Computed values

[the RPA on a reaction (on r2SCAN's orbitals)] Cd2SeI2 (space group P-3m1, no. 164), reaction: release_I: energy required to release solid iodine in the random phase approximation (RPA) = 0.94 eV per I atom